Simulation summary

compound & symmetry & theory & calculated VBM–CBM gap [eV] \\
\hline
Mg$_4$S$_2$SeTe & P4mm & LDA & 1.0 \\